{"formula": "SrNiSi2", "sg": "R-3m, No. 166", "xc": "r²SCAN", "density of states within about 0.2 eV of the Fermi energy [states/eV per atom]": 0.295, "mean Fermi velocity ⟨vF⟩ [10⁵ m/s]": 6.594}
{"formula": "Y2ScIn2", "sg": "P4/mbm", "xc": "TASK", "density of states within about 0.2 eV of the Fermi energy [states/eV per atom]": 0.601}
{"formula": "Ba3Al2GeSi(010) surface", "sg": "Imm2, No. 44", "case": "12.5 Å film", "xc": "HISS", "density of states within about 0.2 eV of the Fermi energy [states/eV per atom]": 0.468}
{"formula": "Sc3CoCu2(010) surface", "sg": "Cmmm, No. 65", "case": "20.2 Å film", "xc": "HSE12s", "density of states within about 0.2 eV of the Fermi energy [states/eV per atom]": 0.615, "spin polarisation near the Fermi level [%]": -10.85, "maximum site-projected spin moment [μB]": 1.774}
{"formula": "Y2ZnAl(110) surface", "sg": "P4/mmm, No. 123", "case": "7.5 Å film", "xc": "GGA-PBEsol", "density of states within about 0.2 eV of the Fermi energy [states/eV per atom]": 0.820}
{"formula": "Sr4Mg3Zn2(110) surface", "sg": "C2/m, No. 12", "case": "4.3 Å film", "xc": "r²SCAN", "remark": "doubtful", "density of states within about 0.2 eV of the Fermi energy [states/eV per atom]": 0.928}
{"formula": "NbVCo2", "sg": "P4/mmm, No. 123", "xc": "N12", "density of states within about 0.2 eV of the Fermi energy [states/eV per atom]": 1.276, "mean Fermi velocity ⟨vF⟩ [10⁵ m/s]": 2.174, "spin polarisation near the Fermi level [%]": 6.61, "maximum site-projected spin moment [μB]": 0.111}
{"formula": "ScMnSi", "case": "(100) film, about 8 Å thick (on the ordered crystal's own axes), with V for the outermost Mn", "xc": "GGA-PBEsol", "density of states within about 0.2 eV of the Fermi energy [states/eV per atom]": 0.790, "spin polarisation near the Fermi level [%]": -10.87, "maximum site-projected spin moment [μB]": 0.661}
{"formula": "LaAu2(110) surface", "sg": "Imma, No. 74", "case": "5.9 Å film", "xc": "HSE", "density of states within about 0.2 eV of the Fermi energy [states/eV per atom]": 0.600}
{"formula": "La2Cr2CSi2(100) surface", "sg": "I4/mmm, No. 139", "case": "7.9 Å film", "xc": "r²SCAN", "density of states within about 0.2 eV of the Fermi energy [states/eV per atom]": 0.544, "spin polarisation near the Fermi level [%]": -9.32, "maximum site-projected spin moment [μB]": 2.131}
{"formula": "PdNi5", "sg": "P-3m1", "case": "(11-20) surface, 7.6 Å film", "xc": "GGA-PBEsol", "density of states within about 0.2 eV of the Fermi energy [states/eV per atom]": 1.685, "spin polarisation near the Fermi level [%]": -80.62, "maximum site-projected spin moment [μB]": 0.844}
{"formula": "CoGe2", "sg": "I4/mcm", "case": "(101) surface, 5.6 Å film", "xc": "HSE", "density of states within about 0.2 eV of the Fermi energy [states/eV per atom]": 0.284}
{"formula": "ZrAsS", "sg": "Immm", "xc": "r²SCAN", "density of states within about 0.2 eV of the Fermi energy [states/eV per atom]": 0.181}
{"formula": "Pd8Cu2In(100) surface", "sg": "C2/m, No. 12", "case": "19.8 Å film", "xc": "SOGGA", "density of states within about 0.2 eV of the Fermi energy [states/eV per atom]": 0.977}
{"formula": "CaRhZn", "sg": "Pnma", "case": "(010) surface, 8.7 Å film", "xc": "GGA-PBEsol", "density of states within about 0.2 eV of the Fermi energy [states/eV per atom]": 0.391}
{"formula": "MoNi2Zn(110) surface", "sg": "P4/mmm, No. 123", "case": "11.1 Å film", "xc": "LDA", "density of states within about 0.2 eV of the Fermi energy [states/eV per atom]": 0.733}
{"formula": "BaPt4Si4(100) surface", "sg": "I4/m, No. 87", "case": "4.2 Å film", "xc": "optPBE-vdW", "density of states within about 0.2 eV of the Fermi energy [states/eV per atom]": 0.577}
{"formula": "CaRu2C2(100) surface", "sg": "I4/mmm, No. 139", "case": "5.7 Å film", "xc": "HSE", "density of states within about 0.2 eV of the Fermi energy [states/eV per atom]": 0.409}
{"formula": "iridium monosilicide (IrSi)", "sg": "P2_1/c, No. 14", "case": "(100) surface, 8.4 Å film", "xc": "r²SCAN", "density of states within about 0.2 eV of the Fermi energy [states/eV per atom]": 0.428}
{"formula": "Ti3Al7(110) surface", "sg": "C2/m, No. 12", "case": "7.5 Å film", "xc": "GGA-PBEsol", "density of states within about 0.2 eV of the Fermi energy [states/eV per atom]": 0.538}
{"formula": "YbAu3(001) surface", "sg": "Pmmn, No. 59", "case": "15.6 Å film", "xc": "MS-PBEl", "remark": "doubtful", "density of states within about 0.2 eV of the Fermi energy [states/eV per atom]": 0.318}
{"formula": "Mg3YZn3", "sg": "P63/m", "case": "(0001) surface, 6.8 Å film", "xc": "r²SCAN", "density of states within about 0.2 eV of the Fermi energy [states/eV per atom]": 0.608}
{"formula": "ErZn2(110) surface", "sg": "Imma, No. 74", "case": "3.7 Å film", "xc": "GGA-PBEsol", "remark": "doubtful", "density of states within about 0.2 eV of the Fermi energy [states/eV per atom]": 2.947}
{"formula": "Sr2Ca2Mg", "sg": "I4/mmm, No. 139", "xc": "r²SCAN", "density of states within about 0.2 eV of the Fermi energy [states/eV per atom]": 1.030}